DFT results

hexagonal Mg2PtIn(11-20) surface (P6_3/mmc, no. 194) was studied in r²SCAN, where its work function Φ equals 4.3 eV.